LaCo₂Ga [R3̄m, no. 166] | DFT (r2SCAN) | Fermi-level DOS projected onto La 5d orbitals (per eV per La atom) 0.47 | Fermi-level DOS projected onto La 4f orbitals (per eV per La atom) 0.048 | Fermi-level DOS projected onto Co 3d orbitals (per eV per Co atom) 0.48 | Fermi-level DOS projected onto Ga 4s orbitals (per eV per Ga atom) 0.013 | Fermi-level DOS projected onto Ga 4p orbitals (per eV per Ga atom) 0.23
Ba₂In₃PaTe₆ [C2/m, no. 12] | r2SCAN+rVV10 | electric field gradient V_zz at Ba 2.85 ×10²¹ V/m² | quadrupole asymmetry parameter for barium 0.52 | modulus of the barium nuclear quadrupole coupling e²Qq/h 16.3 MHz | Ba NQR frequency ν_NQR (highest line) 8.50 MHz
Sr₆YRh(BO₃)₆ [R3̄, no. 148] | DFT (r2SCAN) | electric field gradient V_zz at Sr 5.08 ×10²¹ V/m² | quadrupole asymmetry parameter for strontium 0.98 | modulus of the strontium nuclear quadrupole coupling e²Qq/h 37.5 MHz | Sr NQR frequency ν_NQR (highest line) 5.73 MHz | electric field gradient V_zz at Y -4.95 ×10²¹ V/m² | quadrupole asymmetry parameter for yttrium 0.00
La3Fe2Sn4 [C2/m] | DFT (r2SCAN) | total DOS at the Fermi energy calculated with SOC 0.53 per eV per atom